First-principles data

compound & system & theory & remark & interaction energy (0.25 Å apart) [eV] & interaction energy (0.3 Å apart) [eV] & interaction energy (0.35 Å apart) [eV] & interaction energy (0.4 Å apart) [eV] & interaction energy (0.45 Å apart) [eV] & interaction energy (0.5 Å apart) [eV] \\
\hline
free pair of neutral chromium and bromine atoms & lowest electronic state found, relative to the separated-atom limit & scalar-relativistic Hartree-Fock & not checked against measurements & 8866.8 & 5805.7 & 4015.1 & 2726.1 & 1908.4 & 1381.7 \\